With HISS+SOC, we obtain for Zn3AuSr4 in Pmm2, orthorhombic (under biaxial strain of -3% in the (001) plane, other dimensions fixed) a density of electronic states g(E) within roughly 0.2 eV on either side of the Fermi level of 0.640 states/eV per atom.
With r²SCAN, we obtain for Co2Ti4ScY in Pm, monoclinic (under 5 GPa pressure) (remark: doubtful: the average over energy may be far from the value at the Fermi level itself, and can even change the other way) a density of electronic states g(E) within roughly 0.2 eV on either side of the Fermi level of 1.162 states/eV per atom.